Computed values

amorphous InGaZnO4 generated with a cooling rate of 270 K/ps, O atom (bonded to 2 In and 1 Ga; 3.87 Å from the defect) at an O vacancy holding one H (charge -1; as H on metal; the missing O was bonded to 2 In, 1 Ga and 1 Zn; nearest metals In at 1.9 Å, Ga at 1.9 Å, Zn at 2.0 Å, In at 2.7 Å and Ga at 3.6 Å) by LAK on r2SCAN geometries (remark: such values missed their lab check; a learned potential made the glass; it may ionize in a larger cell; metals trap two of the electrons, and in HSE06 such forms are almost never as stable as charge +1) -> C_Q (e²qQ/h) of ¹⁷O 3.77 MHz